Relaxed structures from a DFT study of these cases:
- In in place of one Mo atom in the top plane of the Mo(111) surface
- In in place of one Mo atom 0.7 Å below the Mo(111) surface
- In in place of one Mo atom 2.5 Å below the Mo(111) surface
- In in place of one Mo atom 5.2 Å below the Mo(111) surface

They can include metastable forms, forms that only their symmetry keeps from distorting, and reference structures, such as a clean host or a free molecule. Many lattices were held, and may come from another functional. Learned potentials proposed many of the starting structures, and made any amorphous part.

A slab (1 In and 35 Mo atoms), relaxed in rev-vdW-DF2 with the first 9 atoms held:
36
Lattice="7.7127 0 0 -3.8564 6.6794 0 0 0 23.5" pbc="T T F"
Mo 2.571 0 5.5
Mo -1.286 2.227 5.5
Mo 2.571 4.453 5.5
Mo 5.142 0 6.409
Mo 1.286 2.227 6.409
Mo -2.571 4.453 6.409
Mo 0 0 7.318
Mo 3.856 2.227 7.318
Mo 0 4.453 7.318
Mo 2.573 0.003 8.08
Mo 6.423 2.226 8.08
Mo 2.573 4.45 8.08
Mo 5.14 0.003 9.063
Mo 1.289 2.227 9.063
Mo 5.14 4.45 9.063
Mo 0 0 9.954
Mo 3.856 2.227 9.98
Mo 0 4.453 9.955
Mo -1.283 2.227 10.898
Mo 2.569 4.455 10.898
Mo -1.287 6.677 10.898
Mo 1.271 2.227 11.802
Mo -2.563 4.466 11.801
Mo 1.293 6.667 11.802
Mo 0 0 12.709
Mo 3.857 2.227 12.71
Mo 0 4.453 12.709
Mo 2.599 0.049 13.643
Mo 6.371 2.227 13.643
Mo 2.599 4.404 13.643
Mo 1.22 2.226 14.415
Mo -2.537 4.511 14.415
Mo 1.319 6.622 14.415
Mo 0 0 15.159
Mo 0.001 4.453 15.16
In 3.857 2.229 15.652

A slab (1 In and 35 Mo atoms), relaxed in rev-vdW-DF2 with the first 9 atoms held:
36
Lattice="7.7127 0 0 -3.8564 6.6794 0 0 0 23.5" pbc="T T F"
Mo 2.571 0 5.5
Mo -1.286 2.227 5.5
Mo 2.571 4.453 5.5
Mo 5.142 0 6.409
Mo 1.286 2.227 6.409
Mo -2.571 4.453 6.409
Mo 0 0 7.318
Mo 3.856 2.227 7.318
Mo 0 4.453 7.318
Mo 2.573 0 8.073
Mo 6.426 2.224 8.073
Mo 2.57 4.455 8.073
Mo 5.142 0 9.077
Mo 1.285 2.227 9.05
Mo -2.571 4.453 9.05
Mo 0.009 0 9.956
Mo 3.852 2.234 9.956
Mo -0.004 4.445 9.956
Mo 2.569 0 10.887
Mo -1.285 2.228 10.887
Mo 2.572 4.452 10.887
Mo 5.142 0 11.769
Mo 1.285 2.227 11.785
Mo -2.571 4.453 11.785
Mo 7.686 0 12.706
Mo 3.869 2.203 12.706
Mo 0.013 4.476 12.706
Mo 2.562 0 13.675
Mo -1.282 2.233 13.675
Mo 2.575 4.447 13.675
Mo 1.285 2.227 14.414
Mo -2.571 4.453 14.414
In 5.14 0.001 14.957
Mo 0.212 0 15.168
Mo 3.749 2.412 15.168
Mo -0.106 4.268 15.168

A slab (1 In and 35 Mo atoms), relaxed in rev-vdW-DF2 with the first 9 atoms held:
36
Lattice="7.7127 0 0 -3.8564 6.6794 0 0 0 23.5" pbc="T T F"
Mo 2.571 0 5.5
Mo -1.286 2.227 5.5
Mo 2.571 4.453 5.5
Mo 5.142 0 6.409
Mo 1.286 2.227 6.409
Mo -2.571 4.453 6.409
Mo 0 0 7.318
Mo 3.856 2.227 7.318
Mo 0 4.453 7.318
Mo 2.569 0.003 8.073
Mo 6.426 2.224 8.073
Mo 2.574 4.453 8.073
Mo 5.147 0.01 9.062
Mo 1.291 2.217 9.062
Mo 5.131 4.453 9.062
Mo 0 4.453 9.915
Mo 0 0 9.959
Mo 3.856 2.227 9.959
Mo -1.281 2.235 10.912
Mo 2.561 4.453 10.912
Mo -1.281 6.671 10.912
Mo 5.18 0.066 11.802
Mo 1.323 2.161 11.802
Mo 5.066 4.453 11.802
Mo 0 0 12.735
Mo 3.856 2.227 12.735
In -0.001 4.454 12.692
Mo 2.541 0.052 13.807
Mo 6.397 2.175 13.807
Mo 2.63 4.453 13.807
Mo 1.253 2.282 14.476
Mo -2.507 4.453 14.475
Mo 1.253 6.624 14.476
Mo 0 0 15.183
Mo 3.856 2.227 15.183
Mo 0.001 4.454 15.402

A slab (1 In and 35 Mo atoms), relaxed in rev-vdW-DF2 with the first 9 atoms held:
36
Lattice="7.7127 0 0 -3.8564 6.6794 0 0 0 23.5" pbc="T T F"
Mo 2.571 0 5.5
Mo -1.286 2.227 5.5
Mo 2.571 4.453 5.5
Mo 5.142 0 6.409
Mo 1.286 2.227 6.409
Mo -2.571 4.453 6.409
Mo 0 0 7.318
Mo 3.856 2.227 7.318
Mo 0 4.453 7.318
Mo 2.574 0.006 8.099
Mo 6.421 2.226 8.1
Mo 2.574 4.447 8.1
Mo 1.24 2.226 9.031
Mo -2.548 4.493 9.031
Mo 1.308 6.64 9.031
Mo 0 0 10
Mo 0 4.453 10
In 3.856 2.228 10.078
Mo -1.197 2.226 10.946
Mo 2.527 4.53 10.946
Mo -1.33 6.603 10.946
Mo 5.134 0.014 11.859
Mo 1.301 2.226 11.859
Mo 5.134 4.439 11.859
Mo 0 0 12.777
Mo 0 4.453 12.777
Mo 3.856 2.226 12.852
Mo 2.572 0.001 13.75
Mo 6.426 2.226 13.75
Mo 2.571 4.452 13.75
Mo 1.278 2.226 14.503
Mo -2.567 4.459 14.503
Mo 1.289 6.673 14.504
Mo 0 0 15.23
Mo 0 4.453 15.23
Mo 3.856 2.226 15.27
